First-principles data

According to mBEEF, Ta3Cr2Mn (Cmmm) (remark: doubtful: it includes the strain energy of another functional's geometry) has a ΔE_mix vs. Cmmm Cr5Mn and Cmmm Ta5Mn of -144.4 meV per atom.